Compound; Space group; Case; Method; Remark; Result
CoSnSi; F-43m; -; MACE-MPA-0 (machine-learned potential); without LO-TO splitting; highest optical phonon frequency at Γ 257 cm-1
Ti6AgGe; P-6m2; -; PET-OMat-S (machine-learned potential); -; V/N 16.7 Å³/atom
ordered Mg0.5Cd0.5Se0.25Te0.75; Fmm2; -; DFT-LDA; -; computed minimum direct band gap 1.271 eV
HgPtCl6; C2/m; +3% uniaxial strain along [001], other dimensions held; RS-DDH; -; computed minimum direct band gap 3.207 eV
CrFe4; I4/mmm; -; PET-OMat-S (machine-learned potential); without LO-TO splitting; highest optical phonon frequency at Γ 295 cm-1
Pd3Cu5; Cmmm; +0.8% uniaxial strain along [001]; HSEsol; doubtful: it relaxed to a cell whose proportions differ from the given one's by over 8%; "density of states within about 0.2 eV of the Fermi energy 0.237 states/eV per atom; strain-induced change in total energy -0.156 meV per atom; σ (uniaxial, tension positive) -0.809 GPa"
ordered K0.5Na0.5MgSi2O5F; C2/m; -4.5% uniaxial strain along [100]; HSEsol; -; computed E_gap 7.16 eV
CoGa2Se4; I-42m; -1.5% biaxial strain in the (001) plane; DFT (PBEsol); -; "ω_max(Γ) of the simulation cell 280.5 cm-1; largest single-site spin moment (m_max) 2.019 μ_B; strain-induced change in total energy 2.407 meV per atom; mean biaxial stress (tension positive) -1.157 GPa"